{"compound": "Mo2CuRbO8", "space_group": "P-3", "method": "HSE06 hybrid DFT", "theoretical minimum direct band gap [eV]": 2.72}
{"compound": "ordered In0.25Ga0.75N", "space_group": "I-42m", "method": "r2SCAN+rVV10", "bulk elastic modulus [GPa]": 184}